First-principles data

Within r2SCAN, barium titanium oxide (Ba2Ti2O5) (P4/mmm, tetragonal) is found to have a ratio of the second-largest to the largest principal plasma energy of 1, an α_sol (flat surface) of 69 %, a light transmittance τ_v of a layer of thickness 10 nm under daylight illumination of 78 %, a localised surface plasmon Q factor (−ε_1/ε_2) for 633 nm light of 0.00, a power reflection coefficient at 633 nm of 13 % and a polarised reflectance contrast ΔR at 633 nm of 19 points.
Within r2SCAN+rVV10, intermetallic CoNiGa2 (Fm-3m, cubic) is found to have a ratio of the second-largest to the largest principal plasma energy of 1, an α_sol (flat surface) of 44 %, a light transmittance τ_v of a layer of thickness 10 nm under daylight illumination of 31 %, a localised surface plasmon Q factor (−ε_1/ε_2) for 633 nm light of 0.00, a power reflection coefficient at 633 nm of 44 % and a polarised reflectance contrast ΔR at 633 nm of 0 points.
intermetallic LiCu2Al4 (R-3m, rhombohedral) was studied in r2SCAN, where its ratio of the second-largest to the largest principal plasma energy equals 0.99, its α_sol (flat surface) equals 39 %, its light transmittance τ_v of a layer of thickness 10 nm under daylight illumination equals 12 %, its localised surface plasmon Q factor (−ε_1/ε_2) for 800 nm light equals 0.00, its power reflection coefficient at 800 nm equals 36 % and its polarised reflectance contrast ΔR at 800 nm equals 3 points.
Cs2Au (I4/mmm) was studied in r2SCAN, where its ratio of the second-largest to the largest principal plasma energy equals 1, its α_sol (flat surface) equals 71 %, its localised surface plasmon Q factor (−ε_1/ε_2) for 1550 nm light equals 0.00, its power reflection coefficient at 1550 nm equals 35 % and its polarised reflectance contrast ΔR at 1550 nm equals 18 points.
Within r2SCAN+rVV10, lithium platinum telluride (LiPtTe2) (P-3m1, trigonal) is found to have a ratio of the second-largest to the largest principal plasma energy of 0.81, an α_sol (flat surface) of 41 %, a light transmittance τ_v of a layer of thickness 10 nm under daylight illumination of 29 %, a localised surface plasmon Q factor (−ε_1/ε_2) for 633 nm light of 0.00, a power reflection coefficient at 633 nm of 49 % and a polarised reflectance contrast ΔR at 633 nm of 12 points.
Within r2SCAN, intermetallic AuHgIn (R-3m, rhombohedral) is found to have a ratio of the second-largest to the largest principal plasma energy of 1, an α_sol (flat surface) of 19 %, a light transmittance τ_v of a layer of thickness 10 nm under daylight illumination of 19 %, a localised surface plasmon Q factor (−ε_1/ε_2) for 350 nm light of 2.49, a power reflection coefficient at 350 nm of 78 % and a polarised reflectance contrast ΔR at 350 nm of 2 points.
intermetallic Mg2InGa4 (I4/mmm, tetragonal) was studied in r2SCAN, where its ratio of the second-largest to the largest principal plasma energy equals 1, its α_sol (flat surface) equals 31 %, its light transmittance τ_v of a layer of thickness 10 nm under daylight illumination equals 9 %, its localised surface plasmon Q factor (−ε_1/ε_2) for 300 nm light equals 1.85, its power reflection coefficient at 300 nm equals 78 % and its polarised reflectance contrast ΔR at 300 nm equals 3 points.
Within r2SCAN, lithium germanide (Li5Ge3) (P6_3/mcm, hexagonal) is found to have a ratio of the second-largest to the largest principal plasma energy of 0.59, an α_sol (flat surface) of 37 %, a light transmittance τ_v of a layer of thickness 10 nm under daylight illumination of 25 %, a localised surface plasmon Q factor (−ε_1/ε_2) for 532 nm light of 0.60, a power reflection coefficient at 532 nm of 61 % and a polarised reflectance contrast ΔR at 532 nm of 26 points.
Within r2SCAN+rVV10, ThAsTe2 (Cmcm) is found to have a ratio of the second-largest to the largest principal plasma energy of 0.98, an α_sol (flat surface) of 43 %, a light transmittance τ_v of a layer of thickness 10 nm under daylight illumination of 47 %, a localised surface plasmon Q factor (−ε_1/ε_2) for 1064 nm light of 1.97, a power reflection coefficient at 1064 nm of 68 % and a polarised reflectance contrast ΔR at 1064 nm of 65 points.
Within r2SCAN+rVV10, platinum telluride (PtTe3) (Ia-3d, cubic) is found to have a ratio of the second-largest to the largest principal plasma energy of 1, an α_sol (flat surface) of 24 %, a light transmittance τ_v of a layer of thickness 10 nm under daylight illumination of 17 %, a localised surface plasmon Q factor (−ε_1/ε_2) for 532 nm light of 0.87, a power reflection coefficient at 532 nm of 73 % and a polarised reflectance contrast ΔR at 532 nm of 0 points.
Within r2SCAN, intermetallic MgPdSn (Pnma, orthorhombic) is found to have a ratio of the second-largest to the largest principal plasma energy of 0.76, an α_sol (flat surface) of 40 %, a light transmittance τ_v of a layer of thickness 10 nm under daylight illumination of 21 %, a localised surface plasmon Q factor (−ε_1/ε_2) for 633 nm light of 0.00, a power reflection coefficient at 633 nm of 56 % and a polarised reflectance contrast ΔR at 633 nm of 14 points.
Within r2SCAN, monoclinic MoO2 (P21/c) is found to have a ratio of the second-largest to the largest principal plasma energy of 0.94, an α_sol (flat surface) of 58 %, a light transmittance τ_v of a layer of thickness 200 nm under daylight illumination of 2 %, a localised surface plasmon Q factor (−ε_1/ε_2) for 555 nm light of 0.00, a power reflection coefficient at 555 nm of 19 % and a polarised reflectance contrast ΔR at 555 nm of 7 points.